Calculated properties

compound  symmetry  case  theory  remark  result
SiC  P3m1  Re substituting for Si (site 1 of 5), 1 in 20  PBEsol+SOC  doubtful: the moment doesn't fit the electron count, so bands are partly filled on this k-mesh  total spin magnetic moment of the cell 0.730 Bohr magnetons; highest spin moment of any atom 0.451 Bohr magnetons; largest single-atom μ_orb (magnitude) 0.025 Bohr magnetons
AgPtZr₄  P4/mmm  Ni at the Pt position (NiPt), site fraction 1/4  PET-OMat-S (machine-learned potential)  -  ΔE_sub 1.32 eV
Ti3Pd5  P4/mmm  Cd substituting for Pd (next to 5 Pd and 5 Ti), 10% Cd  PBEsol  -  average DOS within approximately ±0.4 eV of the Fermi level 0.810 states/eV per atom
Sn₄InCu₂Au  P3̄m1  -  MS-B86bl  -  average DOS within approximately ±0.4 eV of the Fermi level 0.409 states/eV per atom
Nb₅Ge(010) slab  Cmmm  13.5 Å slab  r2SCAN  -  surface energy γ 2.68 J/m²
AlCuZr(101̄0) slab  P6̄2m  5.7 Å slab  r2SCAN  -  surface energy γ 2.21 J/m²
Hf2V3W4  Immm  -  OFR2  -  calculated energy gap 0.00 eV
RuV₈(110) slab  I4/mmm  18.8 Å slab  WC  -  average DOS within approximately ±0.2 eV of the Fermi level 1.264 states/eV per atom
CrIrSc₂O₈  Cmmm  Cl at the O position (ClO) (next to 1 Cr and 2 Sc), 6.25% Cl-doped  HSE06  -  total spin magnetic moment of the cell 6.996 Bohr magnetons; highest spin moment of any atom 2.057 Bohr magnetons
Tl₂PdBr₆  Fm3̄m  -  PBEsol  doubtful: the gap is so narrow that the bands may be inverted  effective mass of electrons 0.30 mₑ
Zn₄CdS₂Se₃  Imm2  F at the S position (FS) (next to 4 Zn), site fraction 1/6  r2SCAN  -  ΔE_sub 0.14 eV
V₆PdPtSi₂Ge₂  Pm  -  PET-OMat-S (machine-learned potential)  -  cell volume per atom 14.0 A^3/atom
orthorhombic CuSrO₂(100) slab  -  8.9 Å slab  HISS  doubtful: it includes the strain energy of another functional's geometry  surface energy γ 1.07 J/m²
AlMoTi₂  -  film, in (110) orientation,, roughly 14 Å in thickness, outermost Ti sites occupied by Ta  mBEEF  -  work function φ 4.96 eV
Ca₆SeTe₄S  C2/m  -  r2SCAN  -  average distance between Te and its 6 nearest neighbours 3.155 Å; average distance between S and its 6 nearest neighbours 2.979 Å
AlTa₂C MAX phase  -  Co at the Al position (CoAl), site fraction 1/8  LDA  doubtful: it includes the strain energy of another functional's geometry  ΔE_sub 1.65 eV